- wurtzite AlN (P63mc), S on N's site next to Zr on Al's site, charge 0, spin 1, about C3v symmetry, nucleus: N with 3 Al at 1.83 to 1.87 Å and 1 Zr at 2.12 Å, 2.12 Å from the atom with the most spin, mean of 3 alike: hybrid DFT (HSE06) a_iso(¹⁴N) -1.16 MHz, ¹⁴N dipolar HFCC A_dip (A∥ = A_iso + 2A_dip) 1.21 MHz, CQ(¹⁴N) -0.96 MHz, electric field gradient asymmetry parameter 0.26, Voronoi spin population of the atom 0.066 electrons, net s-electron spin within the atom's projector augmented-wave sphere -0.001 electrons